| formula | symmetry | case | theory | remark | result | observed |
|---|---|---|---|---|---|---|
| nitrogen substituting for oxygen in amorphous InGaZnO₄ | - | O site, defect-free cell: d(O–Ga) = 1.86 Å, d(O–In) = 2.17 Å, d(O–Zn) = 2.18, 2.19 Å | HSE06 (relaxed in HSE06) | a learned potential made the glass; not checked against measurements, and a related check on crystals missed; the RPA puts such levels lower in energy; one site in one model | (-/+) defect level below the bottom of the conduction band 0.58 eV | - |
| thermal ALD of Mo on Mo(110) from Mo(PhEt)2, then O2, then CH3OH | - | doses: 10 Pa for 2 s then 100 Pa for 10 s then 100 Pa for 10 s, with 5 s purges, PhEt: ethylbenzene | a mean-field microkinetic model on optB88-vdW//rev-vdW-DF2 (worse than guessing on published processes) | this model missed its lab check; the model has no sink for the precursor's carbon, so any that stays limits growth; no sign that the precursor is stable; saturation is unsure, as dense layers rebuild the surface; the window has gaps | high-temperature end of the ALD window for a scan from 50 to 400 °C 225 °C | - |
| clean Ir(111) | - | ordered monolayer of the thiol C4H10S (R-SH → RS* + ½ H2, R = butyl), molecules packed at 3.93 per nm², 1 to a cell | r²SCAN+rVV10 on rev-vdW-DF2 geometries | not checked against measurements | work function of the bare surface 5.62 eV | - |
| dissociative electron attachment to gas-phase CF₂ClCF₂Cl yielding CF₂Cl⁻ + CF₂Cl | - | parent molecule: 1,2-dichlorotetrafluoroethane | r²SCAN-D4//ωB97X-D3(BJ) | not checked against measurements | thermodynamic threshold (T = 0 K) 1.52 eV | - |
| rutile TiO2 | P42/mnm | Ag on Ti's site, net spin 0 μB at charge +1 and 1 μB at charge 0 | DD-r²SCAN | the same atoms are lower as another defect; depends on the cell's size | (0/+) defect level above the top of the valence band 0.73 eV; (0/+) defect level below the bottom of the conduction band 2.74 eV | - |
| m-HfO₂(1̄11) fluorinated to 18.3 F atoms/nm² | - | one impact of a neutral 25 eV Ar atom, incident along the normal, aimed at a point 0.1 Å from the highest Hf atom, on a line that passes 0.54 Å from F 1.8 Å above the top and 0.10 Å from Hf at the top, slab at 0 K, at the moment of the greatest force on the projectile | r²SCAN molecular dynamics | one trajectory, not a mean | F_net on the projectile 27.2 eV/Å; separation between the projectile and its nearest F neighbour 1.58 Å; instantaneous penetration depth of the projectile from the topmost host atom (negative above it) -2.90 Å; projectile kinetic energy 10.49 eV | - |
| acetic acid adsorbed on α-cristobalite SiO2(101) with 2.4 OSiMe3 and 2.4 OH per nm² | - | not dissociated, surface concentration 0.61E14 cm-2 | RPA@PBEsol//r²SCAN+rVV10 | not checked against measurements; distant slab atoms move, so it may depend on the cell's size; one of several forms of this termination; at best metastable, as a reacted form is lower in r2SCAN+rVV10 | adsorption energy (negative if bound) -0.62 eV | - |
| splitting of surface-bound CH₃ into surface-bound CH₂ and one hydrogen adatom on the nickel/silicon-terminated (010) face of NiSi (b the shortest axis, c the longest) | - | - | rev-vdW-DF2 | - | stretched C-H bond length in the TS geometry (bond breaking) 1.67 Å; transition-state imaginary-mode wavenumber with immobile slab atoms, sign dropped 908 cm⁻¹; Bader charge on the adsorbate in the transition state (net) -0.84 e; ZPE(TS) − ZPE(reactant state) -0.15 eV | - |
| chlorine abstraction from CpTiCl3* by AlI₂* yielding CpTiCl2* and AlClI₂* on the Al-terminated (110) surface of Al₃Ti | - | - | harmonic transition-state theory on RPBE//rev-vdW-DF2 | the program warned about an electronic state; the path may rise further; only an estimate, as no saddle converged | lg(k_f/s⁻¹) at 200 °C, site-normalised, unit coverages 7.8; lg(k_f/s⁻¹) at 300 °C, site-normalised, unit coverages 8.5; lg(k_f/s⁻¹) at 400 °C, site-normalised, unit coverages 9.1; log10 of the reverse rate constant in s⁻¹ at 300 °C, per site at unit coverages 5.7 | - |
| otherwise chlorine-covered, 2×1-reconstructed (001) surface of silicon | - | reaction SiF4(g) → SiF3* + F* (dissociative adsorption) at the two atoms of one dimer (bare Si and bare Si), in-plane supercell area of 2.36 nm² | r²SCAN+rVV10 | - | Δμ_z per cell at the TS relative to the surface before reaction (z along the outward normal) -0.10 e Å; net Hirshfeld charge on the reacting F centre at the saddle point -0.07 e; change in the cell's outward dipole (with the products adsorbed, from the surface before the step) -0.17 e Å | - |
| W on In's site with added H near the interface of amorphous Al2O3 on amorphous In3GaZn2O8 | - | 2.5 Å into the amorphous In3GaZn2O8 from interface 1 | TASK | one site in one model; a metastable level in HSE06; the glass itself may hold the carrier; includes a wider rearrangement of the stack; the same calculation in HSE06 missed its lab check | defect level (+3/+2) above E_V of a-In₃GaZn₂O₈ 1.12 eV | - |
| gaseous AlCl2(dmae) | - | name: dichloro(2-dimethylaminoethoxo)aluminium | ωB97M-V//ωB97X-D3(BJ) | not checked against measurements; the ion is at best metastable | anion vertical detachment energy 1.38 eV | - |
| h-BN | P6₃/mmc | V_B, at the measured lattice, charge -1, spin 1, about D3h symmetry, nucleus: B with 3 N at 1.44 to 1.45 Å, 3.3 Å from the atom with the most spin, mean of 6 alike | DFT-HSE06 | in a test radical the isotropic part was over 25% off the all-electron value | ¹¹B isotropic HFCC 0.02 MHz; axial part b of the boron-11 hyperfine tensor (where A∥ = a + 2b) 0.36 MHz | - |
| amorphous In2O3 | - | O atom (bonded to 3 In; 3.04 Å from the defect) at an O vacancy holding one H (charge -1; as H on metal; the missing O was bonded to 3 In; nearest metals In at 1.8 Å, In at 1.9 Å, In at 2.2 Å, In at 3.5 Å and In at 3.5 Å) | LAK on r²SCAN geometries | such values missed their lab check; a learned potential made the glass; it may ionize in a larger cell; metals trap two of the electrons, and in HSE06 such forms are almost never as stable as charge +1 | ¹⁷O NMR quadrupolar coupling parameter C_Q 4.74 MHz | - |
| F at the (10-12)[1-210] symmetric tilt grain boundary in hcp Ru | - | one solute atom per 0.69 nm² | RPBE | only its sign in r2SCAN was checked against measurements | Rice-Wang strengthening energy per solute atom (positive = strengthening, negative = embrittling), solute left at its as-cleaved site -3.05 eV | - |
| β-Si3N4(0001) with 6.0 OH and 6.0 NH per nm² | - | reaction N-H* + Mo(NMe2)4 → N-Mo(NMe2)3* + HNMe2 (Mo(NMe2)4 = tetrakis(dimethylamido)molybdenum), 1.50 nm² cell | ωB97M-V//r²SCAN+rVV10 | not checked against measurements; other bonds change too; the product isn't quite the equation's; the slab has a lower form | E(separated products) − E(separated reactants) -0.22 eV | - |
| Ge | Fd3̄m | Si_Ge at the (111) intrinsic stacking fault, charge state 0, relative to its bulk site | PBEsol on rescaled r²SCAN geometries (VASP) | not checked against measurements | site energy at 0.4 Å from the fault center (hexagonal stacking) 0.001 eV; site energy at 2.9 Å from the fault center (hexagonal stacking) 0.006 eV; segregation energy in a cubic-stacked layer 3.7 Å from the fault centre -0.006 eV | - |
| Pd₂Si | P6̄2m | (101̄1) surface plane, outer planes as cut: Pd/Pd/Pd/Si at depths of 0.0/0.3/0.8/1.0 Å | optB88-vdW//rev-vdW-DF2 | not checked against measurements | electron work function 4.83 eV | Pd2Si (P-62m): work function = 5.1 eV |
| SiHF* on Rh(211) | - | - | rev-vdW-DF2 | this method missed its lab check; some starts fell apart, so it may be short-lived | formation energy referenced to gas-phase HF, SiH₄ and H₂ -3.26 eV | - |
| the gas-phase dissociation SrCl → Sr + Cl | - | - | B2GP-PLYP-D3(BJ)//ωB97X-D3(BJ) | not checked against measurements | 0 K bond dissociation energy 4.27 eV | - |
| the gas-phase reaction Si2H6 → SiH3 + SiH3 | - | - | CCSD(T)//PBE0-D3(BJ) | - | bond dissociation enthalpy at 298 K 317.1 kJ mol⁻¹ | - |
| amorphous In-Ga-Zn oxide (In:Ga:Zn = 2:3:1) | - | In atom (neighbours O at 2.09, 2.13, 2.15, 2.24, 2.26 and 2.31 Å; nearest metal In at 3.25 Å; 3.88 Å from the defect) at an O vacancy (charge +1; the missing O was bonded to 1 In, 1 Ga and 1 Zn; nearest metals Ga at 1.7 Å, Zn at 2.0 Å, In at 2.1 Å, In at 3.2 Å and Zn at 3.5 Å) | HSE06 on r²SCAN geometries | a learned potential made the glass; this form is never the stable one in HSE06 | spin-up minus spin-down s-electron count in the atomic PAW sphere 0.002 electrons; p-projected spin density integrated over the atomic PAW sphere 0.001 electrons; d spin density integrated over the atom's PAW sphere 0.001 electrons | - |
| polar orthorhombic (space group No. 29) Hf₀.₅Zr₀.₅O₂ co-substituted with La (3.12% of cation sites) and Gd (3.12% of cation sites) plus compensating O-site vacancies (1.56% of O sites) | - | mechanically free, single Hf₁₅Zr₁₅LaGdO₆₃ SQS, monodomain, long axis as 1, polarization as 3, sign of P taken from the fluorite reference | DFT-HSE06 | not checked against measurements | elastic tensor component C44 88 GPa; elastic tensor component C55 78 GPa; elastic tensor component C66 113 GPa | - |
| Al7BN8 | Cm | Zn on B's site, an ordered alloy, with the pure elements as reservoirs | rev-vdW-DF2 with HSE06 band edges | not converged with the cell's size; not checked against measurements | defect formation energy at mid-gap 0.45 eV; favored charge state for the Fermi level at the gap center -1 e | - |
| wurtzite GaN | P63mc | F on N's site next to P on N's site, in its lowest form at each charge | DFT-r2SCAN | its two charges lie on unlike sites or axes; not checked against measurements | (0/2+) defect level above the top of the valence band 1.70 eV; pressure coefficient of the energy separation from the VBM up to the (+2/0) level -5 meV/GPa; ∂(E_CBM − ε(+2/0))/∂P 40 meV/GPa | - |
| HfZrO4 | Pc | vacancy of Hf, polar orthorhombic phase, Hf and Zr in alternate (001) planes, charge -1, spin 1/2, about C1 symmetry, nucleus: Hf with 7 O at 2.08 to 2.29 Å, 2.98 Å from the atom with the most spin | DFT-HSE06 | the state is in doubt; the isotropic part lacks core polarization | ¹⁷⁷Hf A-tensor eigenvalue of smallest magnitude 21.7 MHz; intermediate-magnitude principal value of the ¹⁷⁷Hf hyperfine tensor 22.1 MHz; ¹⁷⁷Hf A-tensor eigenvalue of largest magnitude 33.0 MHz | - |
| bare TiN(100) | - | full inhibitor layer of butanal (bound by butanal → C4H7O* + ½ H2), 1.78 nm² cell, 5.6 molecules per nm² | r²SCAN+rVV10 | this method missed its lab check on layers' densities and losses | average energy change of the reaction per molecule -1.36 eV; reaction energy of putting back the most weakly held molecule -1.07 eV | - |
| NiSi₂ | Fm3̄m | (211) surface plane | rev-vdW-DF2 | not checked against measurements | electron work function 4.99 eV | NiSi2 (Fm-3m): work function = 5.03 eV |
| fluorinated α-Al₂O₃(0001) with 15.3 F/nm² | - | reaction Al* + 3 F* + Ga(NMe2)3(g) → Al vacancy + AlF2(NMe2)(g) + GaF(NMe2)2(g) at a top Al atom (originally bonded to 3 O and 3 F), surface area of 1.37 nm² per cell | RPBE//r²SCAN+rVV10 | r2SCAN+rVV10 missed its lab check on which materials etch | energy of the overall reaction per atom removed 2.46 eV | - |
| the reaction TaCp(CO)* → Ta(CO)* + (Cp)* on Al-terminated Al3Ta(110) | - | - | optB88-vdW//rev-vdW-DF2 | this method puts whole depositions too far uphill | surface reaction energy ΔE, each adsorbate in its own cell 1.90 eV | - |
| freestanding ZrO₂ membrane with (100) faces and 2 cation layers, derived from the monoclinic P21/c polymorph | - | pristine surface | one-shot HSE06 on r²SCAN+rVV10 orbitals and geometries | this method missed its lab check; the k-mesh can miss a band edge | ionization energy (IE) from the bulk VBM to the mean vacuum level of the two faces 8.23 eV | - |
| the gas-phase reaction Al(OtBu)3 + H2O → Al(OH)(OtBu)2 + tBuOH | - | - | PBE0-D3(BJ) | not checked against measurements; the saddle lies below the separated products; the reactants first form a complex; the barrier from the reactants' complex may be much higher | enthalpy of activation at 298 K (one step, relative to separated reactants) -69.1 kJ mol⁻¹; Eyring activation entropy of one step at 298 K and 1 bar, with separated reactants as reference -152 J/(mol K) | - |